Calculated properties

Calculations on Ge-doped layered hexagonal AlN with charge-compensating cation vacancies (Ge on 6.25%, vacancies on 2.08% of cation sites), layers held flat (zero pressure, one Al44Ge3N48 SQS) with DFT (LDA) (remark: not checked against measurements) yield an energy difference from the wurtzite phase, E − E_wurtzite of 187.6 meV per formula unit.

With r2SCAN+rVV10, we obtain for GaEt3 adsorbed on α-cristobalite SiO2(101) with 4.9 Si-CH3 per nm² (molecularly adsorbed at 0.61 per nm²) a shortest non-bonded adsorbate Ga to surface H distance of 2.41 Å and a largest Δr(Ga–C) upon adsorption of 0.010 Å.

With r2SCAN-D4//PBE0-D3(BJ), we obtain for the gas-phase reaction SeMe(tBu) → SeMe + tBu an enthalpy of bond dissociation at 298 K of 218.5 kJ/mol.

Calculations on the reaction HfCl4 → HfCl3* + Cl* at a full inhibitor layer of bis(dimethylamino)dimethylsilane (bound by SiMe2(NMe2)2 → SiC4H12N* + C2H6N*; 1.1 per nm²) on bare TiN(100) (1.78 nm² cell, gas at 10 Pa) with transition-state theory on r2SCAN+rVV10 (remark: not checked against measurements; includes a rearrangement of the surface; its electronic state is in doubt; other bonds change too; with estimated vibrations) yield a log k_b (base 10, backward reaction, s⁻¹) at 250 °C of 9.6.

With CCSD(T)//PBE0-D3(BJ), we obtain for the gas-phase reaction Lu(OEt)3 → LuH(OEt)2 + MeCHO (remark: not checked against measurements; the saddle lies below the separated products) a ΔH‡ (298 K), one step of 131.9 kJ/mol.

With B2GP-PLYP-D3(BJ)//ωB97X-D3(BJ), we obtain for the gas-phase dissociative ionization e⁻ + GaH3(NCMe) → GaH3⁺ (as loosely held pieces) + MeCN + 2 e⁻ (NCMe: acetonitrile) (remark: not checked against measurements) a thermochemical threshold E_th(0 K) of 10.74 eV.

With r2SCAN+rVV10, we obtain for the reaction Zn-O + H2O → Zn-OH + H-O of one molecule with one Zn-O bond in InGaZnO4 with an amorphous structure (at one 1.97 Å bond of the attacked ZnO4 unit, selected for low transition-state energy, the leaving O bound to 2 Zn and 2 In at 84°, 113° and 166° from the bond) (remark: this method missed its lab check on reaction energies; a learned potential made the glass; other bonds change too; the search is unsure in glasses with a metal; the attacked bond doesn't fully break) an E(product) − E(empty glass) − E(free molecule) of -0.49 eV.

Calculations on β-Ga2O3 (C2/m) with Ce on 2.5% of the Ga sites (9.5×10²⁰ cm⁻³) (periodic array of neutral dopants, site beside 6 O, at the undoped r2SCAN lattice, no spin-orbit coupling) with TASK on r2SCAN geometries (remark: not checked against measurements; dopant states pin the Fermi level, so the carrier count is an estimate) yield a band velocity relative to the undoped band's (corrected for the array's band folding, conduction band, at the level that 0.5 electrons per dopant would reach) of 0.99, a spectral weight kept by the unfolded band (conduction band, at the level that 0.5 electrons per dopant would reach) of 92 %, a share of the band on Ce (conduction band, at the level that 0.5 electrons per dopant would reach) of 2.2 % and a share of the band on the replaced atom before doping (conduction band, at the level that 0.5 electrons per dopant would reach) of 1.4 %.

Calculations on Ge:B (Fd-3m, [B] = 6.8×10²⁰ cm⁻³, 1.56% of Ge sites) (periodically repeated neutral dopants, lattice constants fixed at the undoped r2SCAN values, no SOC, L-point conduction band edge) with HSE06 on r2SCAN geometries (remark: this method missed its lab check; the band edge that is followed isn't the host's outermost in this method) yield a calculated band gap change of the undoped host at the same hole concentration in a jellium background of -0.015 eV.

Calculations on the reaction N(g) → N(surface) on initially bare RuAl(110), after adsorbing 4.0 N per nm² (1.00 nm² cell) with rev-vdW-DF2//r2SCAN+rVV10 (remark: r2SCAN+rVV10 missed its lab check; r2SCAN+rVV10's magnetism here may be an artefact) yield a mean ΔE_rxn from zero up to this coverage of -5.94 eV.

With r2SCAN+rVV10, we obtain for single Sb atom on suspended 1H-MoS2 monolayer with a 21.8° 5-7 tilt grain boundary having S-S bonds (at its adsorption site) (remark: this method missed its lab check) an out-of-plane distance from the centre plane of the sheet of 3.88 Å.

Calculations on CH2NH2 surface species on an Al3Ta(110) slab with aluminum termination with rev-vdW-DF2 (remark: this method missed its lab check) yield a formation energy referenced to gas-phase CH4, NH3 and H2 of 0.31 eV.

With ωB97M-V/SMD//B3LYP-D4, we obtain for the rupture of the Si–O bond of Si(OH)3-OB(OH)2 (a molecular model of borosilicate glass) by the HF2⁻ anion in water (3 additional explicit water molecules, 1 M etchant, associative mechanism) (remark: this method missed its lab check; the change with temperature is unreliable) an activation free energy at 80 °C (largest rise from the reactants or any earlier minimum) of 47.0 kJ/mol and a log10 of the per-bond transition state theory rate in s⁻¹ at 80 °C in 1 M etchant of 5.9.

With rev-vdW-DF2, we obtain for zinc-blende BP (F-43m) (remark: not checked against measurements) a harmonic Gibbs formation energy at 200 °C vs. α-boron and black phosphorus of -0.419 eV per atom, a harmonic Gibbs formation energy at 300 °C vs. α-boron and black phosphorus of -0.413 eV per atom and a harmonic Gibbs formation energy at 400 °C vs. α-boron and black phosphorus of -0.408 eV per atom.

With RPBE, we obtain for C migration by the interstitial mechanism in Cu (Fm-3m) (path: the lowest for long-range travel) (remark: the same calculation in PBEsol missed its lab check) a lowest principal component of the activation elastic dipole tensor, transition state minus the orientation average of the ground state (positive if the crystal expands) of -3.3 eV, an intermediate principal value of the saddle-point elastic dipole tensor relative to the orientation-averaged ground state (positive = expansive) of -2.7 eV and a largest eigenvalue of ΔP_ij = P_ij(saddle) − ⟨P_ij(ground state)⟩ averaged over orientations (positive for lattice expansion) of 11.1 eV.

With DFT-HSE06, we obtain for a substitutional B impurity at the Sb site (BSb) in InSb a B–In nearest-neighbour bond length for charge -2 of 2.30 Å and a Δr(B) from the lattice site, q = -2 of 0.03 Å.

Calculations on gaseous GaF(NH2) (name: amidofluorogallium) with ωB97M-V without VV10//ωB97X-D3(BJ) (remark: not checked against measurements) yield a static isotropic electronic polarizability α_iso of 6.22 Å^3.

With ωB97M-V//ωB97X-D3(BJ), we obtain for the gas-phase dissociation Mo(MeCp)2 → Mo(MeCp) + MeCp (remark: not checked against measurements) a BDE at 0 K of 5.50 eV.

With r2SCAN + T-matrix, we obtain for a substitutional Au impurity at the Al site (AuAl) in sapphire (Al2O3) (q = +2) (remark: not checked against measurements; the defect's scattering is probably a little low; a weak resonance can come from the cell's size) a phonon frequency at the scattering resonance of 4.1 THz.

Calculations on an ordered monolayer of the thiol C18H38S (R-SH → RS* + H*, R = octadecyl, H* on a surface anion) on bare rutile TiO2(110) with rev-vdW-DF2 (remark: not checked against measurements; sensitive to the slab's thickness; a small difference, which magnifies errors; at one density or more, not every molecule is bonded to the surface; at one density or more, protons moved, so the layer isn't quite the equation's product) yield a reaction energy ΔE_r per molecule inserted into the monolayer (from 3.49 to 5.23 molecules/nm², negative if downhill) of -1.6 eV.

Calculations on the (001) face of monoclinic CuAl (C2/m) (outer planes as cut: Al/Al/Cu2/AlCu at depths of 0.0/0.2/1.5/2.8 Å, axes: 12.1 × 4.1 × 6.9 Å) with optB88-vdW//rev-vdW-DF2 (remark: not checked against measurements) yield a surface energy σ (at mid-range chemical potentials) of 1.46 J/m^2.

Calculations on an O atom (bonded to 2 In and 1 Zn; 3.86 Å from the defect) at interstitial H (charge -1; as a hydroxyl; nearest metals In at 2.5 Å, In at 2.8 Å, In at 2.8 Å, In at 3.1 Å and In at 3.4 Å) in amorphous In-Zn oxide (In:Zn = 2:1) with DFT-r2SCAN (remark: not checked against measurements; a learned potential made the glass; metals trap two of the electrons, and in HSE06 such forms are almost never as stable as charge +1; includes a lasting rearrangement of the glass; without the cell's charged background, about 0.2 eV higher per unit of positive charge; with the core hole its sign may differ) yield an initial-state oxygen 1s core-electron binding energy minus its mean value in the film without defects of -0.28 eV and an initial-state O 1s core-level binding energy shift relative to the same atom in the defect-free structure of -0.18 eV.

Calculations on the aqueous scission of the silicon–oxygen bond in SiF3-OSi(OH)2F (a molecular model for SiO2) by HF in the presence of H3O⁺ (with 3 extra waters treated explicitly, 1 mol L⁻¹ preassembled etchant, via an associative path other than the lowest path identified) with r2SCAN-D4/SMD//B3LYP-D4 (remark: this method missed its lab check) yield an activation free energy at 25 °C (largest rise from the reactants or any earlier minimum) of 40.9 kJ/mol.

Calculations on gaseous W(PH3) (name: (phosphine)tungsten) with ωB97X-D3(BJ) (remark: a ground state's spin is unsure; the neutral has a lower form) yield a q_Hirshfeld(W) of -0.22 e, a Hirshfeld partial charge on the phosphine ligand of 0.22 e, a spin population (Hirshfeld) of the tungsten atom of 3.69 and a Hirshfeld spin population summed over the atoms of the phosphine ligand of 0.31.

Calculations on an In atom (bonded to 6 O at 2.04 to 2.41 Å) in glassy In2O3 (pristine structure from quench run 1) with HSE06 on r2SCAN geometries (remark: such values missed their lab check, which had only other elements; a learned potential made the glass) yield a ¹¹⁵In quadrupolar coupling constant C_Q of -296 MHz.

With ωB97X-D3(BJ), we obtain for gaseous W(NH3)⁻ (sextet, in loosely held pieces, anion of: amminetungsten) a r(W-N) of 3.668 Å.

With ωB97M-V//ωB97X-D3(BJ), we obtain for the gas-phase dissociative electron attachment e⁻ + ZnMe(NHMe) → Zn(NHMe) + CH3⁻ (remark: not checked against measurements) a thermochemical threshold E_th(0 K) of 3.23 eV.

With HSE06+rVV10 on r2SCAN+rVV10 geometries, we obtain for one Mn atom on free-standing monolayer 1H-MoTe2 with O in place of one Te of the upper face (remark: not checked against measurements; assumes that the spin changes freely) an E_a for penetration of the sheet from above, from the landing site of 1.72 eV, a ΔE‡ for upward passage through the sheet, relative to the landing site on the lower face of 0.93 eV and a penetration barrier through the sheet from the most stable site of 1.49 eV.

With ωB97M-V/C-PCM//B3LYP-D4 with no outer waters and a literature proton hydration energy, we obtain for the deprotonation of [ScF(H2O)5]²⁺ in water to give [ScF(OH)(H2O)4]⁺ and H⁺ (remark: the same calculation in ωB97M-V/SMD missed its lab check) a pK_a at 25 °C of -2.8.

Calculations on adsorbed Hf atom (Hf_ad) on free-standing monolayer 1T-SnS2 with r2SCAN+rVV10 + spin-orbit coupling (remark: depends on the cell's size; the same atoms are lower as another defect; such values missed their lab check) yield a donor level (1+/0) above E_v of 1.43 eV, a donor level (1+/0) below E_c of 0.53 eV, a (+1/0) charge transition level relative to the vacuum level of -5.68 eV, an acceptor level (0/1−) above E_v of 2.23 eV, an acceptor level (0/1−) below E_c of -0.27 eV and a (0/-1) charge transition level relative to the vacuum level of -4.88 eV.

With ωB97X-D3(BJ), we obtain for gaseous Sn(OMe)2 (name: dimethoxotin) a zero-point vibrational energy (ZPVE) of 2.262 eV.

With DFT-r2SCAN, we obtain for Co at a substitutional site (CoW) in cubic W (Im-3m) a Co Bader charge of -0.10 e, a local magnetic moment on Co of 1.88 Bohr magnetons, an Ω_rel of -3.3 Å^3 and a minimum Co-W distance of 2.74 Å.